DFT results

Q: What does DFT-LDA give for the neutral point defect O_i in MgLaSn (I4/mmm) (cell size N_atoms = 30) (remark: doubtful: the average over energy may be far from the value at the Fermi level itself, and can even change the other way)?
A: The density of states within about 0.4 eV of the Fermi level is 0.474 states/eV per atom.

Task: estimate the r2SCAN+D3(BJ) result for the (100) surface of Ca2MgAsSb (Cmc21) (4.4 Å film).
Answer: electron affinity 2.84 eV

Task: estimate the r2SCAN+SOC result for Mg10LaPd2 (P-1).
Answer: density of states within about 0.4 eV of the Fermi level 0.490 states/eV per atom

Task: estimate the WC result for Cu4Zn2TiGeS8 (Pm) (remark: doubtful: it includes the strain energy of another functional's geometry).
Answer: formation energy -0.61 eV per atom

Q: What does GGA-PBEsol give for Ga substituting for Si in orthorhombic PtSi (Pnma) (25% Ga)?
A: The density of states within about 0.4 eV of the Fermi level is 0.214 states/eV per atom.

Q: What does TASK give for CsAgRuBrCl5 (P1)?
A: The largest spin moment on one atom is 1.351 μB.

Task: estimate the HSE result for Sc3Au3Zn2Sn (Amm2).
Answer: calculated band gap 0.00 eV

Task: estimate the BEEF-vdW result for HfGaAlTl (F222).
Answer: volume 19.6 Å³ per atom

Task: estimate the GGA-PBEsol result for RbZnP(11-20) (P-6m2) (slab thickness = 6.1 Å).
Answer: surface energy 0.51 J/m²

Task: estimate the r²SCAN result for TiNbO4(100) (Pmma) (slab thickness = 5.8 Å).
Answer: surface energy 0.25 J/m²

Task: estimate the DFT-LDA result for a neutral In vacancy (next to 4 P) in In3Ga3P4As2 (Pmm2) (24-atom cell, from the pure elements) (remark: doubtful: it includes the strain energy of another functional's geometry).
Answer: formation energy 4.36 eV

Task: estimate the HSE result for the (010) surface of Rb2AgNbS4 (Fddd) (10.1 Å film).
Answer: calculated band gap 2.35 eV